crystal & symmetry & method & maximum ρλ over the transport axes [×10⁻¹⁶ Ω m²] \\
\hline
La3Ir4Si4 & #71 & r2SCAN & 52.5 \\
HfRh4Zn2In & #123 & r2SCAN & 27.8 \\